We ran B2GP-PLYP-D3(BJ)//ωB97X-D3(BJ) on the gas-phase dissociative electron attachment e⁻ + Hdmae → (CH3)2NCH2CH2 + OH⁻ (parent molecule: 2-dimethylaminoethanol) (remark: not checked against measurements) and found that its thermochemical reaction threshold ΔE(0 K) is 2.23 eV.
We ran HSE06-D3//r²SCAN+rVV10 on hexafluorobutadiene adsorbed on hydroxylated monoclinic HfO2(-111), with 2.3 terminal OH, 2.3 bridging OH and 2.3 H2O per nm² (coverage 0.76 per nm², reacted: split into F (on Hf) and C4F5 (on O), 1 C-F bond opened) (remark: not checked against measurements; other products may be lower) and found that its reactive adsorption energy from the gas (negative if exothermic) is -2.33 eV.
We ran transition-state theory on HSE06-D3(BJ)//r²SCAN+rVV10 on the reaction RuO4 → RuO4* (in which the surface's Si-N bond parts) at a full inhibitor layer of 1,2,4-triazole (bound by triazole + NH2* → C2H2N3* + NH3; 3.4 per nm²), less one molecule per cell, on amorphous Si3N4 with 4.3 NH2 and 4.3 NH per nm² (1.16 nm² cell, gas at 10 Pa) (remark: not checked against measurements; from a constrained structure, not a true saddle; its edge-sharing tetrahedra may be unusually reactive; one patch of a glass that a learned potential made; the final products' energy is unknown; the slab has a lower form; with estimated vibrations) and found that its common logarithm of the net per-site reaction rate in s⁻¹ at 150 °C, competition from other reactions ignored is -27.4, its common logarithm of the net per-site reaction rate in s⁻¹ at 250 °C, competition from other reactions ignored is -22.0 and its common logarithm of the net per-site reaction rate in s⁻¹ at 350 °C, competition from other reactions ignored is -18.3.
We ran LAK on r²SCAN geometries on an In atom (bonded to 5 O; 3.98 Å from the defect) (the lower in coupling of 2 such) at an O vacancy holding two H (charge 0; as two H on metals; the missing O was bonded to 3 In; nearest metals In at 2.0 Å, In at 2.4 Å, In at 2.5 Å, In at 2.6 Å and In at 3.1 Å) in non-crystalline In–Ga–Zn oxide with [In]:[Ga]:[Zn] = 5:1:6 (remark: such values missed their lab check, which had only other elements; a learned potential made the glass; includes a lasting rearrangement of the glass) and found that its ¹¹⁵In nuclear quadrupole coupling constant (C_Q) is -169 MHz.
We ran r²SCAN+rVV10 on H2 adsorbed on H/Si(100)-(2×1) at one H per dimer atom (1.18 nm² cell) and found that its μ_cell(after adsorption) − μ_cell(before adsorption), positive for the positive end outward is 0.00 e Å, its adsorption-energy ZPE correction is 0.03 eV and its harmonic adsorption entropy at 250 °C and 1 bar is -65 J/(mol K).
When Co at the Si position in ZrSi2 (Cmcm) (the 4c Si site whose nearest neighbor is Si at 2.39 Å) is calculated with DFT-r2SCAN (remark: not checked against measurements; it's magnetic in only some functionals), the formation energy relative to the most stable Co site in the extreme Zr-rich limit, where a native defect has zero formation energy is 0.00 eV, the formation energy relative to the most stable Co site in the extreme Si-rich limit, where a native defect has zero formation energy is 1.82 eV and the formation energy above that of the most favorable Co site, for chemical potentials at the middle of their allowed range is 0.00 eV.
When one W atom on a free-standing pristine WS2 monolayer with the trigonal prismatic 1H structure (at the transition state for passing through) is calculated with r²SCAN+rVV10, the deformation energy of the sheet is 10.10 eV.
When Sn at the Al position in α-Al2O3 (R-3c) (charge -1, no free-carrier scattering, 1e20 defects/cm³, 300 K, relaxation-time approximation) is calculated with PBEsol (partly with r²SCAN force constants) + T-matrix and Boltzmann transport (remark: the same calculation in r2SCAN missed its lab check on dopants that give free carriers; the defect's scattering is probably a little low; may not be converged in the phonon mesh), the frequency below which phonons contribute 50% of κL is 5.0 THz and the phonon mean free path Λ corresponding to a normalized cumulative thermal conductivity of 50% is 32 nm.
When Pt(MeCp)Me3 adsorbed on bare RuAl(110) (coverage 1.00 per nm², intact) is calculated with r²SCAN+rVV10 (remark: partly dissociated, with a bond stretched by over 18%; at best metastable, as a reacted form is lower in r2SCAN+rVV10), the energy cost of deforming the surface to its adsorbed geometry is 1.10 eV, the ΔE_def of the adsorbate is 6.18 eV, the interaction energy of the deformed adsorbate and surface is -9.72 eV and the nonlocal dispersion component of E_ads is -1.06 eV.
When the gas-phase silylation AlF3 + Si2H6 → Al(SiH3)F2 + SiH3F is calculated with transition-state theory with Eckart tunneling on r²SCAN-D4//ωB97X-D3(BJ) (remark: not checked against measurements), the base-10 logarithm of the limiting high-pressure rate constant k∞ in cm³ molecule⁻¹ s⁻¹ at 100 °C is -22.9, the base-10 logarithm of the limiting high-pressure rate constant k∞ in cm³ molecule⁻¹ s⁻¹ at 200 °C is -21.0, the base-10 logarithm of the limiting high-pressure rate constant k∞ in cm³ molecule⁻¹ s⁻¹ at 300 °C is -19.7 and the base-10 logarithm of the limiting high-pressure rate constant k∞ in cm³ molecule⁻¹ s⁻¹ at 400 °C is -18.8.
We ran ωB97M-V//ωB97X-D3(BJ) on the gas-phase dissociation HfF4(PMe3)⁻ → HfF3(PMe3) + F⁻ (remark: not checked against measurements; the ion is at best metastable; a dipole-bound anion wouldn't show in this basis) and found that its energy of dissociation at 0 K is 3.44 eV.
We ran ωB97X-D3(BJ) on gaseous (CH2SiH2)3⁺ (doublet, cation of: 1,3,5-trisilacyclohexane) and found that its smallest carbon-hydrogen bond distance is 1.099 Å, its longest C–H bond length is 1.105 Å, its smallest carbon-silicon bond distance is 1.829 Å, its longest C–Si bond length is 1.974 Å, its smallest silicon-hydrogen bond distance is 1.475 Å and its longest Si–H bond length is 1.497 Å.
When self-trapped holes (a peroxide at charge +2) in amorphous In-Zn oxide (In:Zn = 1:3) (on atoms within a few Å of an O site at the top of the valence band, originally bonded to Zn at 1.91 Å, Zn at 1.93 Å, Zn at 1.97 Å, Zn at 2.18 Å, Fermi level at the conduction band minimum, against the perfect film) is calculated with DFT-HSE06 (remark: a learned potential made the glass; not checked against measurements, and a related check on crystals missed; a single hole may be bound too weakly; one site in one model), the formation energy of the defect in the +1 charge state is 1.53 eV.
When one He atom in amorphous Si40O40N18C10H14 cell representing SiOCN with 11 at.% H (at one cell's lowest site, centred 3.01 Å from the nearest atom of the undisturbed glass, closest contact He to H 3.01 Å) is calculated with r²SCAN+rVV10 (remark: not checked against measurements; the glass is a bond-switching model), the dissolution energy (referenced to the free gas, negative if favorable) is -0.04 eV and the vibrational zero-point contribution to the solution energy E_sol is 0.01 eV.
When the reaction Hf(OtBu)4 → Hf(OtBu)3* + OtBu* (Hf(OtBu)4 = tetrakis(tert-butoxo)hafnium) on hydroxylated monoclinic ZrO2(-111), with 4.5 bridging OH per nm² (1.33 nm² cell) is calculated with HSE06-D3(BJ)//r²SCAN+rVV10 (remark: r2SCAN+rVV10 missed its lab check on barriers; a lower path may exist; crowded by its periodic images; the saddle may be that of another motion), the transition-state level, with the zero of energy at the separated reactants is -1.80 eV.
When SrAg2Ge2 (I4/mmm) is calculated with TASK (remark: not checked against measurements), the G/A (ballistic) across (001) is 0.547 ×10¹⁵ S/m², the G/A (ballistic) across (100) is 0.425 ×10¹⁵ S/m², the G/A (ballistic) across (110) is 0.428 ×10¹⁵ S/m², the G/A (ballistic) across (101) is 0.446 ×10¹⁵ S/m², the G/A (ballistic) across (111) is 0.435 ×10¹⁵ S/m² and the direction-averaged specific Sharvin conductance is 0.470 ×10¹⁵ S/m².
We ran r²SCAN-D4//ωB97X-D3(BJ) on the gas-phase dissociative ionization e⁻ + AlMe2(NCO) → AlMe(NCO) + CH3⁺ + 2 e⁻ (remark: not checked against measurements) and found that its thermochemical reaction threshold ΔE(0 K) is 13.44 eV.
We ran rev-vdW-DF2 on the elementary step Al(CH3)Cl2* + * → AlCl2* + CH3* on Al-terminated Al3Ta(110) (remark: the saddle has no imaginary mode on a rigid slab) and found that its Al-C separation at the saddle point for the dissociating bond is 3.55 Å, its q_ads(TS), net Bader charge is -1.26 e and its zero-point vibrational energy correction to the forward reaction barrier is -0.03 eV.
We ran LAK + Landauer transport on Mg at the (10-11)[1-210] symmetric tilt grain boundary in hcp Ru (substituting for Ru, 1.52 solute atoms per nm²) (remark: the same calculation in r2SCAN missed its lab check on pure metals' clean boundaries; may not be converged) and found that its RA_doped − RA_clean is 0.202 fΩ m², its specific resistance is 0.490 fΩ m², its mean electron reflection probability is 44.4 % and its areal Landauer conductance is 0.9060 ×10¹⁵ S/m².
When polar orthorhombic (Pca21) HfO2 with Ca on 6.25% of the cation sites and compensating vacancies on 3.12% of the O sites ((111) film at -2% biaxial strain, one quasi-random Hf30Ca2O62 cell) is calculated with DFT-PBEsol (remark: not checked against measurements), the lattice parameter a is 5.193 Å, the b lattice parameter is 4.987 Å and the lattice parameter c is 5.057 Å.
We ran RPBE//r²SCAN+rVV10 on Cl-covered Mo(100) at a coverage of 10.1 Cl atoms/nm², starting from the clean surface (0.79 nm² cell) (remark: r2SCAN+rVV10 missed its lab check on level shifts; r2SCAN+rVV10's magnetism here may be an artefact) and found that its Φ is 4.98 eV and its work-function difference, modified minus unmodified surface is 1.07 eV.
When the removal of one surface atom as Al(g) on N-covered Al(111) at a coverage of 14.5 N atoms/nm², starting from the clean surface (0.83 nm² cell) is calculated with RPBE//r²SCAN+rVV10 (remark: not checked against measurements; a rebuilt layer, which a real surface needn't reach; an upper bound), the ΔE_removal at the most favorable site found, with any ligands drawn from the surface is 4.09 eV.
When an O atom (of a hydroxyl; neighbours Zn at 1.94 Å (which has 4 O), In at 2.14 Å (6 O), Zn at 2.14 Å (5 O); H at 0.986 Å; 0.99 Å from the defect) at interstitial H (charge +1; as a hydroxyl; nearest metals In at 2.4 Å, Zn at 2.5 Å, Zn at 2.6 Å, In at 2.6 Å and Ga at 2.7 Å) in non-crystalline InGaZnO4 (1 eV broadening, energy scale calibrated to ZnO's measured peak) is calculated with r²SCAN with half a core hole (remark: such values missed their lab check; a learned potential made the glass), the O K-edge onset energy (σ = 0.25 Mb) is 534.17 eV, the O K-edge XAS intensity-weighted average energy (IWAE, 528–548 eV) is 540.28 eV, the 1st peak energy in O K-XANES (of 2 peaks) is 535.9 eV and the energy of the 2nd of 2 peaks in the O K-edge XANES is 539.8 eV.
We ran CCSD(T)//ωB97X-D3(BJ) on dissociative electron capture by gaseous SnCl2I2 to give SnCl2I⁻ and atomic iodine (remark: not checked against measurements) and found that its thermochemical reaction threshold ΔE(0 K) is -1.68 eV.